Computed values

When a Ga atom (neighbours O at 1.81, 1.87 and 1.92 Å; H at 1.62 Å; nearest metal Zn at 2.68 Å; 1.62 Å from the defect) at an O vacancy holding one H (charge -1; as H on metal; the missing O was bonded to 1 In, 1 Ga and 2 Zn; nearest metals Zn at 1.7 Å, Zn at 1.8 Å, Ga at 1.8 Å, In at 2.6 Å and Zn at 3.3 Å) in a-InGaZnO₄ model prepared by cooling at 270 K/ps is calculated with HSE06 ΔSCF on r2SCAN geometries (remark: not checked against measurements; a learned potential made the glass; it may ionize in a larger cell; metals trap two of the electrons, and in HSE06 such forms are almost never as stable as charge +1; without the cell's charged background, about 0.2 eV higher per unit of positive charge), the Ga 2p binding energy relative to the average for gallium in the defect-free film is -0.25 eV.

We ran r2SCAN ΔSCF on a Ga self-interstitial in monoclinic gallium oxide (charge +3, on the Ga site with 6 O at 1.94 to 2.08 Å, atom: Ga with 4 O at 1.81 to 1.89 Å and 1 Ga at 2.58 Å, part of the defect) (remark: such values missed their lab check, which had only other elements) and found that its Ga 2p core-level shift with respect to the site-averaged pristine bulk value is 1.60 eV, its initial-state contribution to the Ga 2p core-level shift relative to the average over Ga sites in the perfect crystal is 1.76 eV and its final-state term of the Ga 2p CLS (referenced to the mean of all Ga sites in the defect-free bulk) is -0.16 eV.